First-principles data

Q: What does r2SCAN give for the H-La pair (H_i–La_Hf) in baddeleyite-type HfO2 (μ_tot(q = -1) = 1 μB, μ_tot(q = -2) = 0 μB, q = -1 in a metastable atomic configuration) (remark: one charge is never the lowest (negative U))?
A: The offset ΔQ of the potential energy curve minima for charge states -1 and -2 is 5.03 amu^½ Å and the maximum ionic displacement between the -1 and -2 charge states is 0.59 Å.